Calculated properties

formula  space group  functional  result
Gd2W2O9  No. 14  r²SCAN  mean net atomic charge of Gd from Bader analysis 2.26 e; mean net atomic charge of W from Bader analysis 3.11 e; mean net atomic charge of O from Bader analysis -1.19 e
Co5Ge7  No. 107  r²SCAN  mean net atomic charge of Co from Bader analysis -0.25 e; mean net atomic charge of Ge from Bader analysis 0.18 e
Ti4TaZn3  No. 123  r²SCAN  mean net atomic charge of Ti from Bader analysis 1.03 e; mean net atomic charge of Ta from Bader analysis -0.89 e; mean net atomic charge of Zn from Bader analysis -1.07 e
ScU3O10  No. 2  r²SCAN+U  mean net atomic charge of Sc from Bader analysis 2.16 e; mean net atomic charge of U from Bader analysis 3.02 e; mean net atomic charge of O from Bader analysis -1.12 e
TiMoRe  Cmcm  r²SCAN  mean net atomic charge of Ti from Bader analysis 1.35 e; mean net atomic charge of Mo from Bader analysis -0.02 e; mean net atomic charge of Re from Bader analysis -1.33 e
double perovskite La2ZnPtO6  -  r²SCAN  mean net atomic charge of La from Bader analysis 2.17 e; mean net atomic charge of Zn from Bader analysis 1.39 e; mean net atomic charge of Pt from Bader analysis 1.52 e; mean net atomic charge of O from Bader analysis -1.21 e
YAg2Zn2  C2/m  r²SCAN  mean net atomic charge of Y from Bader analysis 1.67 e; mean net atomic charge of Ag from Bader analysis -0.66 e; mean net atomic charge of Zn from Bader analysis -0.18 e
MgNi5As2  No. 71  r²SCAN  mean net atomic charge of Mg from Bader analysis 1.64 e; mean net atomic charge of Ni from Bader analysis -0.11 e; mean net atomic charge of As from Bader analysis -0.54 e
C2H9Cl2N5  P21/c  r²SCAN+rVV10  mean net atomic charge of C from Bader analysis 1.84 e; mean net atomic charge of H from Bader analysis 0.50 e; mean net atomic charge of N from Bader analysis -1.33 e; mean net atomic charge of Cl from Bader analysis -0.77 e
HgZnSe2  No. 62  r²SCAN+rVV10  mean net atomic charge of Hg from Bader analysis 0.44 e; mean net atomic charge of Zn from Bader analysis 0.82 e; mean net atomic charge of Se from Bader analysis -0.63 e
Pd4Pt2Bi  No. 12  r²SCAN  mean net atomic charge of Pd from Bader analysis -0.07 e; mean net atomic charge of Pt from Bader analysis -0.23 e; mean net atomic charge of Bi from Bader analysis 0.76 e
BaAgIn4  No. 63  r²SCAN  mean net atomic charge of Ba from Bader analysis 1.18 e; mean net atomic charge of Ag from Bader analysis -0.64 e; mean net atomic charge of In from Bader analysis -0.14 e